First-principles data

| Crystal | Symmetry | Functional | Mean Bader charge on tungsten atoms [e] | Mean Bader charge on rhodium atoms [e] | Mean Bader charge on zinc atoms [e] |
|---|---|---|---|---|---|
| W2Rh3Zn | P4/mmm | DFT (r2SCAN) | 0.78 | -0.64 | 0.36 |